Calculated properties

According to rev-vdW-DF2//r2SCAN+rVV10, the reaction Ru(PhEt)(Et-chd·H)* + H2 → RuH(PhEt)(Et-chd·H)* + H* (with that H on an atom that held the fragment) on amorphous HfO2 with 6.7 OH per nm², carrying the product of O-H* + Ru(PhEt)(Et-chd) → O-Ru(PhEt)(Et-chd·H)* (1.19 nm² cell) (remark: not checked against measurements; one patch of a glass that a learned potential made; the precursor's own reaction is doubtful) has a reaction energy before product desorption, relative to the separated reactants of 1.12 eV.

According to r2SCAN+rVV10, the reaction Mo(CO)6 → Mo(CO)5* + CO* at a full inhibitor layer of 3-hexyne (bound by hexyne → C6H9* + ½ H2; 2.8 per nm²) on bare TiN(100) surface (1.78 nm² surface unit cell) (remark: not checked against measurements; its electronic state is in doubt) has a reaction energy before product desorption, relative to the separated reactants of 0.10 eV.

According to optB88-vdW//r2SCAN+rVV10, the reaction O-H* + Cu(hfac)2 → O-Cu(hfac)* + Hhfac (Cu(hfac)2 = bis(hexafluoroacetylacetonato)copper) at a full inhibitor layer of (dimethylamino)trimethylsilane (bound by SiMe3(NMe2) + H* → SiC3H9* + C2H7N; 2.8 per nm²), less one molecule per cell, on a-SiO2 slab with 4.1 surface OH per nm² (1.45 nm² surface unit cell) (remark: not checked against measurements; one patch of a glass that a learned potential made; the slab has a lower form) has a reaction energy before product desorption, relative to the separated reactants of -0.25 eV and a reaction energy between isolated reactants and isolated products of 0.58 eV.

According to optB88-vdW//r2SCAN+rVV10, the reaction [C6H12BO2]* + HfCl4 → Cl* + [C6H12BO2]HfCl3* at a full inhibitor layer of pinacolborane (bound by HBpin → BC6H12O2* + ½ H2; 2.7 per nm²) on bare Cu(111) slab (1.48 nm² surface unit cell) (remark: not checked against measurements) has a reaction energy before product desorption, relative to the separated reactants of 0.57 eV.